DFT results

Crystal; Case; Method; Kinetic energy of the H along the normal (at 2.03 fs) [eV]; Kinetic energy of the H along the normal (at 4.65 fs) [eV]; Kinetic energy of the H along the normal (at 8.5 fs) [eV]; Kinetic energy of the H along the normal (at 13.92 fs) [eV]
Si(110):H (one H per top Si atom) plus 4.8 nm⁻² of extra H; recoil ejection of H from the surface, outermost H atom with 1 H-Si bond to the surface, 4.049 eV recoil along the outward surface normal, 1.25 nm² cell, 0 K, single trajectory; r2SCAN molecular dynamics; 2.93; 1.41; 0.62; 0.31